r2SCAN+rVV10 on rev-vdW-DF2 geometries run on bare (10-10) surface of AlN, ordered monolayer of the phosphonic acid C6H7O3P (R-PO(OH)2 → RPO3H* + H*, R = phenyl, H* on a surface anion) (remark: not checked against measurements; a small difference, which magnifies errors; at one density or more, protons moved, so the layer isn't quite the equation's product) finished: ΔE per added molecule (2.59 → 3.24 molecules/nm², ΔE < 0 favorable) = -7.8 eV